Calculated properties

At the r2SCAN+SOC level, conduction-band electrons in Li2IrIn (F-43m) (remark: The undoped crystal's own electrons and holes change the coefficient by 10 μV/K or more up to 10²¹ per cm³ at 300 K, up to 10²¹ at 600 K and up to 10²¹ at 900 K, and the second set's often at heavier doping and lower temperature too. Those values hang on the overlap, and on giving electrons and holes the same relaxation time. HSE06 gives these bands no gap) shows a thermopower at 300 K for a doping level of 1e+18 cm⁻³ of -5 uV/K, a thermopower at 300 K for a doping level of 1e+19 cm⁻³ of -5 uV/K, a thermopower at 300 K for a doping level of 1e+20 cm⁻³ of -5 uV/K and a thermopower at 300 K for a doping level of 1e+21 cm⁻³ of -4 uV/K.